Calculated properties

2D α-In2Se3-like GaInSSe2 with the bottom-to-top atomic sequence Se-Ga-S-In-Se, polar form with its fourfold metal at the bottom, uniform polarization reversal at fixed lattice, starting from fourfold metal below and sixfold above, s = path length over all atoms by r2SCAN+rVV10 (remark: not checked against measurements) -> signed height of the middle anion over the average metal z at s = 2.22 Å -0.07 Å, signed height of the middle anion over the average metal z at s = 2.56 Å -0.17 Å, signed height of the middle anion over the average metal z at s = 2.89 Å -0.27 Å, signed height of the middle anion over the average metal z at s = 3.23 Å -0.35 Å, signed height of the middle anion over the average metal z at s = 3.56 Å -0.41 Å, signed height of the middle anion over the average metal z at s = 3.89 Å -0.44 Å